Simulation summary

compound; space group; case; theory; remark; result
wurtzite AlN; P63mc; S on N's site next to a vacancy of N, charge -1, spin 1/2, about C1 symmetry, nucleus: N with 4 Al at 1.86 to 1.97 Å, 4.7 Å from the atom with the most spin; r2SCAN on HSE06 geometries; in a test radical the isotropic part was over 25% off the all-electron value; "isotropic hyperfine parameter A_iso of ¹⁴N 22.6 MHz; ¹⁴N anisotropic hyperfine constant b (A∥ = a + 2b) 1.78 MHz"
reaction of TiCl4 with CH3CH2OH to form Ti(CH3CH2O)Cl3 and HCl in the gas phase; -; -; transition-state theory with Eckart tunneling on CCSD(T)//ωB97X-D3(BJ); "the same calculation in ωB97M-V missed its lab check on rates; its basis overbinds saddles with such heavy atoms, so the barrier is probably too low"; "log10 k_HPL at 100 °C (k in cm³/molecule/s) -16.7; log10 k_HPL at 200 °C (k in cm³/molecule/s) -16.2; log10 k_HPL at 300 °C (k in cm³/molecule/s) -15.9; log10 k_HPL at 400 °C (k in cm³/molecule/s) -15.6"